Calculated properties

Within PBEsol, Ca-site co-substituted CaTiO3 perovskite (1 Bi + 1 Na, 8-f.u. cell) (configuration: lowest-energy found, stress: none, space group: Pm, axes: pseudocubic (a ≤ b ≤ c)) (remark: not checked against measurements; the perovskite cell's tilts and polarity may come from its cation order) is found to have a mean octahedron–anion–octahedron bond angle of 154.0 deg and a largest absolute difference between a cell angle and 90° of 1.1 deg.